Calculated properties

compound & space group & case & functional & remark & result \\
\hline
amorphous phase of In-Ga-Zn-O with 1:3:2 cation stoichiometry & - & 11 O atoms (those within 4 Å of the defect) at interstitial H (charge -1; as H on metal; nearest metals In at 1.8 Å, In at 2.3 Å, Ga at 2.4 Å, Ga at 2.7 Å and Ga at 3.1 Å) & DFT-r2SCAN & not checked against measurements; a learned potential made the glass; usually not the lowest form at this charge; includes a lasting rearrangement of the glass; without the cell's charged background, about 0.2 eV higher per unit of positive charge & mean initial-state O 1s binding-energy shift (relative to the same atoms without the defect) -0.05 eV \\
cubic C & Fd-3m, #227 & substitutional Ca dopant (Ca_C), neutral, 1e20 defects/cm³ & HSE06 (partly with r2SCAN force constants) + T-matrix and Boltzmann transport & the same calculation in r2SCAN missed its lab check; rough, as its electronic state depends on the k-points & mean phonon-defect scattering rate (4 THz) 1.5 ns⁻¹; mean phonon-defect scattering rate (6 THz) 69 ns⁻¹; mean phonon-defect scattering rate (8 THz) 190 ns⁻¹; mean phonon-defect scattering rate (12 THz) 160 ns⁻¹; mean phonon-defect scattering rate (16 THz) 160 ns⁻¹; mean phonon-defect scattering rate (24 THz) 140 ns⁻¹ \\
α-cristobalite SiO₂(101) slab with 4.9 single Si–OH groups per square nanometer of surface & - & reaction Ga-O-H* + Ti(OMe)4 → Ga-O-Ti(OMe)3* + MeOH (next cycle's ligand exchange; following O-H* + GaMe3 → O-GaMe2* + CH4 and then O-GaMe2* + H2O → O-GaMe(OH)* + CH4 and then O-GaMe(OH)* + H2O → O-Ga(OH)2* + CH4; the grafted Ga is bonded to one O and one OH of the surface), 1.63 nm² cell & HSE06-D3(BJ)//r2SCAN+rVV10 & not checked against measurements; includes a rearrangement of the surface; other bonds change too; the reference surface relaxed to a lower form; the starting fragment isn't quite the equation's & adsorption energy before reaction (negative if bound) -1.55 eV \\
Al₂MgO₄ spinel & - & C dopant on an O site (C_O) & DFT-r2SCAN & this charge state isn't settled & Bader charge of the C atom (defect charge +6) 2.31 e \\
metathesis reaction Sn(C₂H₅)(CH₃)₃ + Zn(C₂H₅)₂ → Sn(C₂H₅)₂(CH₃)₂ + Zn(C₂H₅)(CH₃) in the gas phase & - & - & CCSD(T)//ωB97X-D3(BJ) & not checked against measurements & reaction enthalpy at 298 K -8.6 kJ/mol \\
a single Zr adatom at an A step (with a square microfacet) of Ti(0001) & - & - & DFT-PBEsol & - & distance to the nearest Ti atom (at the step's foot) 2.66 Å; magnitude of its Hirshfeld spin moment (at the step's foot) 0.01 μB \\
Ti(C₆H₆)₂* → Ti(C₆H₆)* + C₆H₆* on C54-TiSi₂(111) (Si-terminated) with 5.5 I/nm² preadsorbed & - & 1.82 nm² cell & RPBE//rev-vdW-DF2 & DFT didn't follow the whole path & energy of the transition state relative to the gas-phase reactant 0.38 eV \\
Pt vacancy at the Si-terminated Pt₂Si(110) surface (I4/mmm structure) & - & ideal cut, lowest-energy termination & RPBE + transition-state theory with r2SCAN vibrations & the same calculation in r2SCAN missed its lab check on pure metals' adatoms & log10 of the defect's own diffusion coefficient in cm²/s at 300 °C (along [-110]) -9.2; log10 of the surface mass-transport diffusivity δD in cm³/s at 100 °C (along [-110], stoichiometric crystal) -27.3; log10 of the surface mass-transport diffusivity δD in cm³/s at 300 °C (along [-110], stoichiometric crystal) -21.3; log10 of the surface mass-transport diffusivity δD in cm³/s at 400 °C (along [-110], stoichiometric crystal) -19.7 \\
GaN (P63mc) with Bi on 6.25% of the N sites (2.7×10²¹ cm⁻³) & - & periodic array of neutral dopants, at the undoped r2SCAN lattice, no spin-orbit coupling & DFT-r2SCAN & not checked against measurements; the doped cell is a semimetal & calculated mean energy of the second-lowest impurity band in the gap (above the valence band edge) 1.34 eV; calculated bottom of the second-lowest impurity band in the gap (above the valence band edge) 1.01 eV; calculated top of the second-lowest impurity band in the gap (above the valence band edge) 2.70 eV; filling of the second-lowest impurity band in the gap 100 %; share on Bi of the second-lowest impurity band in the gap 34 %; share on Bi's neighbors of the second-lowest impurity band in the gap 22 % \\
bare (010) surface of NiSi (space group Pnma, b < a and b < c) & - & surface Ni atom (bonded to 4 Si, and to Hf of the adsorbate; 0.1 Å below the adsorbate-free surface's top heavy atom) beside intact adsorbed Hf(NMe2)4, coverage 0.44 per nm² & PBEsol ΔSCF on r2SCAN+rVV10 geometries & its lab check passed, but had no case like this; the thin slab distorts; the surface is metastable, as it has a lower form; partly dissociated, with a bond stretched by over 18%; its calibration, in a metal, may not carry over & core-level Ni 2p3/2 binding energy (from the Fermi level, calibrated to one measured line) 853.03 eV \\
gaseous SiMeI3 & - & name: triiodo(methyl)silane & binary-encounter-Bethe (BEB) theory on G0W0 levels//ωB97X-D3(BJ) & not checked against measurements & total electron-impact ionization cross section at 70 eV 22.5 Å²; total electron-impact ionization cross section at 100 eV 20.6 Å²; total electron-impact ionization cross section at 200 eV 14.9 Å²; total electron-impact ionization cross section at 500 eV 8.19 Å²; total electron-impact ionization cross section at 1000 eV 4.82 Å² \\
cubic GaAs & - & complex of a Cu dopant on a Ga site and an As vacancy (Cu_Ga–V_As), charge +1, atom: As with 1 Cu at 2.30 Å and 3 Ga at 2.41 to 2.44 Å, 2.3 Å from the defect & r2SCAN ΔSCF & such values missed their lab check; one k-point can split like atoms by about 0.3 eV & core-level As 3d binding-energy shift (relative to the perfect crystal) -0.29 eV; initial-state part of the As 3d shift (relative to the perfect crystal) -0.31 eV; final-state (screening) part of the As 3d shift (relative to the perfect crystal) 0.02 eV \\